{"compound": "monoclinic hafnium oxide", "space_group": "P2₁/c", "system": "copper substitutional on hafnium, M_tot = 1 μ_B at q = -2, M_tot = 0 μ_B at q = -3", "method": "HISS", "remark": "such values missed their lab check", "relaxation energy (charge -2, from the geometry of charge -3) [eV]": 1.18, "Huang Rhys factor (charge -2, from the geometry of charge -3)": 27, "effective phonon energy (charge -2, along the -2/-3 configuration coordinate) [meV]": 37, "relaxation energy (charge -3, from the geometry of charge -2) [eV]": 1.22, "Huang Rhys factor (charge -3, from the geometry of charge -2)": 31, "effective phonon energy (charge -3, along the -2/-3 configuration coordinate) [meV]": 34}